Ge4S2SeTe (010) in P2_1/m, no. 11, 9.8 Å slab | mBEEF | electron affinity χ: 4.3 eV
SrCaCu2P2 (11-20) in P-3m1, no. 164, 6.0 Å slab | DFT (r2SCAN) | electron affinity χ: 3.2 eV
CuSnBiTe3 (010) in P2_1/m, no. 11, 4.2 Å slab | DFT-LDA | electron affinity χ: 4.1 eV
SrPtH4 (001) in Immm, no. 71, 3.5 Å slab | DFT (r2SCAN) | electron affinity χ: 3.9 eV